{"formula": "amorphous Si₂N₂O (1.7 NH₂/nm², 3.4 OH/nm², 3.4 NH/nm²)", "case": "reaction O-H* + SnCl4 → O-SnCl3* + HCl, simulation cell cross-section 1.18 nm²", "xc": "r2SCAN+rVV10", "remark": "one patch of a glass that a learned potential made; the slab has a lower form", "dTS(Sn–O) of the bond formed in the reaction [angstrom]": 2.09, "dTS(O–H) of the bond cleaved in the reaction [angstrom]": 1.08, "dTS(Sn–Cl) of the bond cleaved in the reaction [angstrom]": 3.19, "lower limit on the imaginary-mode wavenumber at the TS [1/cm]": 51}